crystal	symmetry	system	theory	remark	result
metathesis reaction MoOCl₃ + Si₂H₆ → MoH(O)Cl₂ + SiH₃SiH₂Cl in the gas phase	-	-	CCSD(T)//ωB97X-D3(BJ)	not checked against measurements; its basis overbinds saddles with such heavy atoms, so the barrier is probably too low	Δ‡H at 298 K (doublet PES, referenced to separated reactants) 52.8 kJ/mol
SiH3(NMe2) adsorbed on Si0.5Ge0.5(100)-(2×1), with one Cl on each dimer atom	-	molecularly adsorbed at 0.82 per nm²	r2SCAN+rVV10	one random arrangement of the alloy	total Bader charge summed over the adsorbate atoms, net of nuclear charge 0.03 e; vacuum energy level shift on adsorption -0.10 eV
reaction H₂O* + I* → HI* + OH* on Si-terminated Mo₃Si(110)	-	-	optB88-vdW//rev-vdW-DF2	not checked against measurements	ΔE of reaction with adsorbates at infinite separation 0.67 eV
gas-phase reaction Ni(iPr-dad)2 → Ni(CH3CH(CH3)NCHCHNCHCH3)(iPr-dad) + CH3	-	iPr-dad: 1,4-diisopropyl-1,4-diazabutadiene	rev-vdW-DF2//PBE0-D3(BJ)	not checked against measurements; a ground state's spin is unsure	ΔHr(T = 298 K) 237.5 kJ/mol
elementary step CHCHCHCHC(ads) → CHCHCHCH(ads) + C(ads) on tetragonal MoSi₂(112) with Si termination	-	-	rev-vdW-DF2	this method missed its lab check; the surface itself rearranges; the barrier may be too low, as DFT didn't follow the whole path; the saddle is mainly another motion than the bond's breaking	transition-state energy relative to the adsorbed reactant 2.41 eV
NaCu₄Sb₂	R-3m	r2SCAN lattice parameters and atomic positions	r2SCAN + Boltzmann transport with a constant mean free path	this method missed its lab check; the mean Hall coefficient's sign depends on the scattering that is assumed; so anisotropic that a polycrystal's value can lie far from the mean; numerically unsure, as it hardly conducts in one direction	ordinary Hall coefficient R0 at 295 K in a weak field parallel to a (negative for electron-like carriers) 18.9 ×10⁻¹⁰ m³/C; RH (ordinary, B → 0, B ∥ c, T = 295 K, negative if electron-like) 4.90 ×10⁻¹⁰ m³/C; low-field ordinary Hall constant at 295 K, averaged over field directions (positive if hole-like) 14.2 ×10⁻¹⁰ m³/C
non-crystalline In–Ga–Zn oxide with [In]:[Ga]:[Zn] = 1:2:1	-	Zn atom (bonded to 4 O at 1.93 to 2.01 Å), quenched structure 1, no defects	DFT (r2SCAN)	such values missed their lab check; a learned potential made the glass	⁶⁷Zn C_Q -15.0 MHz; asymmetry parameter of the nuclear quadrupole interaction 0.40
bare W(110)	-	MoCl5 adsorbed, 1.13 nm² cell	transition-state theory on r2SCAN+rVV10	a lower, reacted state exists	molecular desorption activation energy from the local Arrhenius slope at 250 °C 6.68 eV; log10(ν_des / s⁻¹) for desorption of the intact molecule at 250 °C 18.2; log10 of the rate coefficient for molecular desorption in s⁻¹ at 150 °C -61.3; log10 of the rate coefficient for molecular desorption in s⁻¹ at 250 °C -46.1; log10 of the rate coefficient for molecular desorption in s⁻¹ at 350 °C -35.8; log10 of the rate coefficient for molecular desorption in s⁻¹ at 450 °C -28.4
CoSi	P213	free-standing 0.66 nm thick (100) film, 12 atomic layers, both faces Co/Si-terminated and cut 0.87 Å above the next Co/Si layer, with 5.2 F atoms/nm² adsorbed in an ordered layer on the top face	DFT (r2SCAN)	magnetic here, unlike the bulk, perhaps spuriously	relaxed interlayer distance between layers 1 and 2 from the top (negative because their order is reversed) -0.289 angstrom; relaxed d_2,3 (top layer = 1) 0.784 angstrom; relaxed d_3,4 (top layer = 1) 0.246 angstrom
Mo(110) with one threefold-site O atom per two top-layer Mo atoms (2×1 periodicity)	-	intact adsorbed AlMe2Cl, surface concentration Γ = 0.89 nm⁻²	r2SCAN on r2SCAN+rVV10 geometries	at best metastable, as a reacted form is lower	Φ (with adsorbate) 4.92 eV
vacuum-separated Hf₀.₅Zr₀.₅O₂ (100) slab containing 8 cation planes and constructed from the tetragonal structure (space group P42/nmc)	-	hkl for a 3.6 × 3.6 × 5.2 Å cell, Hf/Zr planes alternating, 1 × (O → NH) per face per 37 Å²	PBEsol on r2SCAN+rVV10 geometries	not checked against measurements; the film left that phase as it relaxed, and what it became depends on the search; rough, as the bare film leaves this phase	reaction energy relative to the bare film per O replaced by NH, with NH₃ consumed and H₂O released (negative if favorable) 1.113 eV
reaction AlCl₃* + CuCl* → AlCl₄* + Cu* on the Al-terminated θ-CuAl₂(001) surface	-	-	r2SCAN+rVV10//rev-vdW-DF2	this method puts whole depositions too far uphill; the surface itself rearranges	ΔE of reaction with adsorbates at infinite separation -0.17 eV